Simulation summary

cubic zirconium nitride ZrN [Fm-3m, #225], pulled along [111] under a steady isostatic pressure of 4 GPa, otherwise free to deform, stress and strain zeroed after pressurization by r2SCAN => lowest phonon frequency (over a small supercell's wavevectors without the translations, negative if imaginary, at 15% tensile strain) 2.72 THz, lowest phonon frequency (over a small supercell's wavevectors without the translations, negative if imaginary, at 20% tensile strain) 0.90 THz
cubic cadmium telluride CdTe [F-43m, #216], under equibiaxial tensile strain in the (100) plane, relaxed along the normal by r2SCAN (remark: past the first instability in r2SCAN) => lowest phonon frequency (over a small supercell's wavevectors without the translations, negative if imaginary, at 20% biaxial strain) -0.14 THz, lowest phonon frequency (over a small supercell's wavevectors without the translations, negative if imaginary, at 22% biaxial strain) -1.09 THz, lowest phonon frequency (over a small supercell's wavevectors without the translations, negative if imaginary, at 24% biaxial strain) -1.32 THz